MoReOsB6 (Ama2), element: B
functional: DFT-r2SCAN
average B 1s screening shift: -0.05 eV